Calculated properties

PBE0-D3(BJ)/SMD//B3LYP-D4 predicts that the aqueous reaction H2O + H14OSi9 (SMILES O[Si]12[SiH2][SiH]3[SiH2][SiH]([SiH2][SiH]1[SiH2]3)[SiH2]2) → H16O2Si9 (SMILES O[Si]1(O)[SiH2][SiH]2[SiH2][SiH]([SiH3])[SiH2][SiH]1[SiH2]2) (undissociated molecules at 1 mol/L in pure water, no explicit solvent) (remark: checked against only a few measurements) has a ΔG at 25 °C of -54.2 kJ mol⁻¹.
ωB97M-V/C-PCM//B3LYP-D4 gives the process HF + Ge(OH)(GeH₃)₂(SiH₃) → GeH₄ + GeF(OH)(GeH₃)(SiH₃) in the aqueous phase (undissociated molecules at 1 mol/L in pure water, no explicit solvent) (remark: checked against only a few measurements) a ΔG at 25 °C of -42.3 kJ mol⁻¹.
r²SCAN-D4/SMD//B3LYP-D4 predicts that the process H₂O + SiHF(OH)₂ → SiF(OH)₃ + H₂ in the aqueous phase (undissociated molecules at 1 mol/L in pure water, no explicit solvent) (remark: checked against only a few measurements) has a ΔG at 25 °C of -94.3 kJ mol⁻¹.
ωB97M-V/C-PCM//B3LYP-D4 predicts that the process Si(CH₃)(OSiH₃)₃ + NH₂OH → CH₄ + Si(ONH₂)(OSiH₃)₃ in the aqueous phase (undissociated molecules at 1 mol/L in pure water, no explicit solvent) (remark: checked against only a few measurements) has a ΔG at 25 °C of -87.9 kJ mol⁻¹.